{"formula": "Ir3Se8", "sg": "R-3", "xc": "hybrid DFT (HSE06)", "remark": "doubtful: it includes the strain energy of another functional's geometry", "E_form [eV/atom]": -0.40}
{"formula": "Sr3Sc2O7", "sg": "I4/mmm", "xc": "DFT (r2SCAN)", "E_form [eV/atom]": -3.00}